gaseous AsH2(SiMe3), name: (trimethylsilyl)arsine | binary-encounter-Bethe (BEB) theory on G0W0 levels//ωB97X-D3(BJ) (remark: not checked against measurements) | total electron-impact ionization cross section Q_ion(10 eV): 0.227 Å² | total electron-impact ionization cross section Q_ion(12 eV): 1.09 Å² | total electron-impact ionization cross section Q_ion(15 eV): 3.32 Å² | total electron-impact ionization cross section Q_ion(20 eV): 7.93 Å² | total electron-impact ionization cross section Q_ion(30 eV): 14.0 Å² | total electron-impact ionization cross section Q_ion(50 eV): 18.0 Å²
gaseous GaCl2, name: gallium dichloride | binary-encounter-Bethe (BEB) theory on G0W0 levels//ωB97X-D3(BJ) (remark: not checked against measurements) | total electron-impact ionization cross section Q_ion(10 eV): 0.0529 Å² | total electron-impact ionization cross section Q_ion(12 eV): 0.246 Å² | total electron-impact ionization cross section Q_ion(15 eV): 1.68 Å² | total electron-impact ionization cross section Q_ion(20 eV): 4.17 Å² | total electron-impact ionization cross section Q_ion(30 eV): 7.17 Å² | total electron-impact ionization cross section Q_ion(50 eV): 9.41 Å²
gaseous PFBr, name: bromofluorophosphorus | binary-encounter-Bethe (BEB) theory on G0W0 levels//ωB97X-D3(BJ) (remark: not checked against measurements) | total electron-impact ionization cross section Q_ion(10 eV): 0.104 Å² | total electron-impact ionization cross section Q_ion(12 eV): 0.396 Å² | total electron-impact ionization cross section Q_ion(15 eV): 1.58 Å² | total electron-impact ionization cross section Q_ion(20 eV): 3.45 Å² | total electron-impact ionization cross section Q_ion(30 eV): 6.07 Å² | total electron-impact ionization cross section Q_ion(50 eV): 8.08 Å²
gaseous TiClBr, name: bromochlorotitanium | binary-encounter-Bethe (BEB) theory on G0W0 levels//ωB97X-D3(BJ) (remark: not checked against measurements) | total electron-impact ionization cross section Q_ion(10 eV): 0.0895 Å² | total electron-impact ionization cross section Q_ion(12 eV): 0.589 Å² | total electron-impact ionization cross section Q_ion(15 eV): 2.73 Å² | total electron-impact ionization cross section Q_ion(20 eV): 5.70 Å² | total electron-impact ionization cross section Q_ion(30 eV): 9.16 Å² | total electron-impact ionization cross section Q_ion(50 eV): 11.5 Å²
gaseous Mo(CO)3, name: tricarbonylmolybdenum | binary-encounter-Bethe (BEB) theory on G0W0 levels//ωB97X-D3(BJ) (remark: not checked against measurements) | total electron-impact ionization cross section Q_ion(10 eV): 0.928 Å² | total electron-impact ionization cross section Q_ion(12 eV): 1.88 Å² | total electron-impact ionization cross section Q_ion(15 eV): 3.19 Å² | total electron-impact ionization cross section Q_ion(20 eV): 6.45 Å² | total electron-impact ionization cross section Q_ion(30 eV): 11.0 Å² | total electron-impact ionization cross section Q_ion(50 eV): 14.9 Å²
gaseous NbCl3, name: niobium trichloride | binary-encounter-Bethe (BEB) theory on G0W0 levels//ωB97X-D3(BJ) (remark: not checked against measurements) | total electron-impact ionization cross section Q_ion(10 eV): 0.209 Å² | total electron-impact ionization cross section Q_ion(12 eV): 0.531 Å² | total electron-impact ionization cross section Q_ion(15 eV): 2.60 Å² | total electron-impact ionization cross section Q_ion(20 eV): 6.45 Å² | total electron-impact ionization cross section Q_ion(30 eV): 11.2 Å² | total electron-impact ionization cross section Q_ion(50 eV): 14.6 Å²
gaseous Rh(CO)3(NO), name: tricarbonyl(nitrosyl)rhodium | binary-encounter-Bethe (BEB) theory on G0W0 levels//ωB97X-D3(BJ) (remark: not checked against measurements) | total electron-impact ionization cross section Q_ion(10 eV): 0.365 Å² | total electron-impact ionization cross section Q_ion(12 eV): 1.24 Å² | total electron-impact ionization cross section Q_ion(15 eV): 2.55 Å² | total electron-impact ionization cross section Q_ion(20 eV): 5.55 Å² | total electron-impact ionization cross section Q_ion(30 eV): 11.0 Å² | total electron-impact ionization cross section Q_ion(50 eV): 16.0 Å²
gaseous Au(OH), name: hydroxogold | binary-encounter-Bethe (BEB) theory on G0W0 levels//ωB97X-D3(BJ) (remark: not checked against measurements) | total electron-impact ionization cross section Q_ion(10 eV): 0.0119 Å² | total electron-impact ionization cross section Q_ion(12 eV): 0.453 Å² | total electron-impact ionization cross section Q_ion(15 eV): 1.72 Å² | total electron-impact ionization cross section Q_ion(20 eV): 3.76 Å² | total electron-impact ionization cross section Q_ion(30 eV): 6.37 Å² | total electron-impact ionization cross section Q_ion(50 eV): 8.52 Å²
gaseous PdCpF, name: (cyclopentadienyl)fluoropalladium | binary-encounter-Bethe (BEB) theory on G0W0 levels//ωB97X-D3(BJ) (remark: not checked against measurements; a ground state's spin is unsure) | total electron-impact ionization cross section Q_ion(10 eV): 0.249 Å² | total electron-impact ionization cross section Q_ion(12 eV): 1.02 Å² | total electron-impact ionization cross section Q_ion(15 eV): 2.82 Å² | total electron-impact ionization cross section Q_ion(20 eV): 6.56 Å² | total electron-impact ionization cross section Q_ion(30 eV): 12.2 Å² | total electron-impact ionization cross section Q_ion(50 eV): 17.1 Å²
gaseous GeF(hmds), name: (bis(trimethylsilyl)amido)fluorogermanium | binary-encounter-Bethe (BEB) theory on G0W0 levels//ωB97X-D3(BJ) (remark: not checked against measurements) | total electron-impact ionization cross section Q_ion(10 eV): 0.116 Å² | total electron-impact ionization cross section Q_ion(12 eV): 1.08 Å² | total electron-impact ionization cross section Q_ion(15 eV): 4.26 Å² | total electron-impact ionization cross section Q_ion(20 eV): 11.9 Å² | total electron-impact ionization cross section Q_ion(30 eV): 22.5 Å² | total electron-impact ionization cross section Q_ion(50 eV): 30.7 Å²
gaseous InCp, name: (cyclopentadienyl)indium | binary-encounter-Bethe (BEB) theory on G0W0 levels//ωB97X-D3(BJ) (remark: not checked against measurements) | total electron-impact ionization cross section Q_ion(10 eV): 0.828 Å² | total electron-impact ionization cross section Q_ion(12 eV): 2.06 Å² | total electron-impact ionization cross section Q_ion(15 eV): 4.13 Å² | total electron-impact ionization cross section Q_ion(20 eV): 7.60 Å² | total electron-impact ionization cross section Q_ion(30 eV): 12.5 Å² | total electron-impact ionization cross section Q_ion(50 eV): 16.3 Å²